Simulation summary

- interstitial Cl in amorphous In-Zn oxide (In:Zn = 5:1), mean over sites: HISS + transition-state theory with r2SCAN prefactors (remark: a learned potential made the glass; not checked against measurements; a lower hop is often missed; one hop doesn't show how mobile it is) log10 of the lowest-barrier hop's rate per second (charge -1, Cl moves to another place, at 100 °C) -5.6, log10 of the lowest-barrier hop's rate per second (charge -1, Cl moves to another place, at 250 °C) -0.3, log10 of the lowest-barrier hop's rate per second (charge -1, Cl moves to another place, at 400 °C) 2.6
- α-quartz GeO$_{2}$ in #152, pair made of a germanium vacancy defect and interstitial hydrogen, charge -1, C1 symmetry, local vibrational mode: the 5th highest of 5, mostly of atoms other than the defect's H and O, in a phonon gap: r²SCAN (remark: its lab check passed, but had no case like this) harmonic wavenumber 383 cm-1, harmonic wavenumber (¹⁸O in place of ¹⁶O at the defect's O) 382 cm-1
- F/a-Al$_{2}$O$_{3}$ at 7.2 F atoms nm⁻², Si atom (bonded to H and 3 Cl) of intact adsorbed SiHCl3, surface concentration Γ = 0.90 nm⁻²: r2SCAN+rVV10 (remark: one small patch, and a learned potential made the glass; the surface is metastable, as it has a lower form; at best metastable, as a reacted form is lower) bond length Si-H 1.46 Å, shortest bond length Si-Cl 2.01 Å, longest bond length Si-Cl 2.11 Å, height above the adsorbate-free surface's top heavy atom 1.5 Å
- monoclinic HfO2 in P21/c, In on Hf's site next to S on O's site, in its lowest form at each charge: HSE06 (remark: not checked against measurements) change in formation energy at a hydrostatic volume change of -1.5% (charge +3, Fermi level at the valence band top) 255 meV, change in formation energy at a hydrostatic volume change of +1.5% (charge +3, Fermi level at the valence band top) -327 meV, change in formation energy at -2% biaxial strain in the (001) plane (charge +3, Fermi level at the valence band top) 120 meV, change in formation energy at +2% biaxial strain in the (001) plane (charge +3, Fermi level at the valence band top) -398 meV, change in formation energy at -1% strain under uniaxial stress along [100] (charge +3, Fermi level at the valence band top) -40 meV, change in formation energy at +1% strain under uniaxial stress along [100] (charge +3, Fermi level at the valence band top) 21 meV
- surface step AlH$_{2}$(N(CH$_{3}$)$_{3}$)* → AlH$_{2}$* + N(CH$_{3}$)$_{3}$* on the Al/Ru-terminated RuAl(110) surface: rev-vdW-DF2 (remark: this method puts whole depositions too far uphill) reaction energy (each species adsorbed separately) 0.49 eV
- amorphous InGaO_x (In/Ga = 3/1), O atom (bonded to 3 In; 3.42 Å from the defect) at an O vacancy (charge 0; the missing O was bonded to 2 In and 1 Ga; nearest metals In at 1.6 Å, Ga at 1.6 Å, In at 2.3 Å, In at 3.2 Å and Ga at 3.5 Å): HSE06 on r2SCAN geometries (remark: such values missed their lab check; a learned potential made the glass) quadrupole coupling C_Q of ¹⁷O 6.44 MHz
- InAl$_{7}$N$_{8}$ in #8, cerium substitutional on indium, atomically ordered alloy: r2SCAN with HSE06 band edges (remark: not checked against measurements) zero phonon line (hole capture at charge 0) 2.96 eV, relaxation energy (hole capture at charge 0) 0.54 eV, mean phonon energy (hole capture at charge 0) 85 meV, lower bound on the Huang Rhys factor (hole capture at charge 0) 6.3, classical barrier to nonradiative capture (hole capture at charge 0) 2.72 eV, emission width at 300 K (hole capture at charge 0) 0.52 eV
- amorphous SiOC (9 at.% C, no H, modeled as Si$_{42}$C$_{10}$O$_{64}$), reaction Si-O + CH3OH → Si-OCH3 + H-O of one molecule with one Si-O bond, for cleavage of one 1.67 Å bond selected for a low transition-state energy, where the attacked Si has 4 O neighbors and the departing O has 2 Si neighbors, with an Si–O–Si angle of 158°: rev-vdW-DF2 on r2SCAN+rVV10 geometries (remark: not checked against measurements; the glass is a bond-switching model; other bonds change too) energy of the molecule beside the bond before it reacts (relative to the free gas and the empty glass) -1.06 eV
- wurtzite GaN in #186, pair made of a cadmium substitutional on gallium and a gallium vacancy defect, spin state with total moment 2 μB for defect charge 0 and 3 μB for defect charge -1, metastable form of the defect at charge 0: HSE06 (remark: the same atoms are lower as another defect; may be a broken-symmetry spin state; the spin is unsure) transition level above valence band (0/-1) 1.05 eV, transition level below conduction band (0/-1) 2.16 eV
- Si(110):H (1 H per top Si) + 4.8 HCl/nm², recoil ejection of SiHCl2 from the surface, 1.25 nm² cell, 0 K, one simulation of a 4.862 eV kick along the outward normal to the whole SiHCl$_{2}$ unit, which is anchored by 1 Si-Si bond and whose Si sits 1.91 Å below the top atom: r2SCAN molecular dynamics (remark: may be off, as the trajectory didn't conserve energy well) greatest force pulling the SiHCl2 back 1.97 eV/Å, rise of the SiHCl2 at the greatest force 1.30 Å, angle of its flight from the normal (as the SiHCl2 comes clear) 88 degrees, kinetic energy of its lateral motion (as the SiHCl2 comes clear) 0.26 eV, kinetic energy of its rotation and vibration (as the SiHCl2 comes clear) 0.09 eV, kinetic energy of the slab (as the SiHCl2 comes clear) 0.55 eV
- α-cristobalite SiO$_{2}$(101) surface with 2.4 OSi(CH3)3 and 2.4 OH groups per nm², C atom (in a molecule with no bond to the surface; bonded to 3 H and N; one of 2 alike) of intact adsorbed 1,3-dimethylimidazol-2-ylidene, surface concentration Γ = 0.61 nm⁻²: r2SCAN on r2SCAN+rVV10 geometries (remark: one of several forms of this termination) Bader charge of C (ground state) 0.30 e, Bader charge of C (with the core hole, counting its charge) -0.77 e, adsorbate's gain of Bader electrons with the core hole (which overstates the charge transfer) 0.09, range of the initial-state C 1s shifts over the like atoms (highest less lowest) 0.20 eV
- In-Ga-Zn oxide (amorphous, 1:3:6 metal atomic ratio), 21 Ga atoms, quenched structure 5, no defects: LAK on r2SCAN geometries (remark: such values missed their lab check; a learned potential made the glass) mean size of the quadrupole coupling C_Q of ⁷¹Ga (over all) 15.9 MHz, mean size of the quadrupole coupling C_Q of ⁷¹Ga (over the 15 bonded to 4 O) 14.7 MHz, mean size of the quadrupole coupling C_Q of ⁷¹Ga (over the 6 bonded to 5 O) 18.7 MHz